DFT results

amorphous WO3 with 4.1 OH per nm² (a model of tungsten's native oxide) versus amorphous SiO2 with 4.1 OH per nm², initial uptake of MoCl5 with no inhibitor, precursor at 10 Pa by transition-state theory on HSE06-D3(BJ)//r²SCAN+rVV10 (no better than guessing on published processes) (remark: r2SCAN+rVV10 missed its lab check on sticking probabilities; first steps on ideal surfaces, not a film's selectivity; one patch of a glass that a learned potential made; the limits are for a further step that takes 1 s or no time; the slab has a lower form; this approach missed its lab check on selectivity; uptake on SiO2 may be too low; uptake on oxidised W may be too low) → lower-bound estimate of the decadic logarithm of the uptake-rate ratio of oxidised W to SiO2 at 250 °C -2.7, lower-bound estimate of the decadic logarithm of the uptake-rate ratio of oxidised W to SiO2 at 400 °C -2.0, lower-bound estimate of the decadic logarithm of the uptake-rate ratio of oxidised W to SiO2 at 550 °C -1.6, upper bound on log10(rox-W/r_SiO2) at 250 °C 0.3, upper bound on log10(rox-W/r_SiO2) at 400 °C 1.1, upper bound on log10(rox-W/r_SiO2) at 550 °C 1.6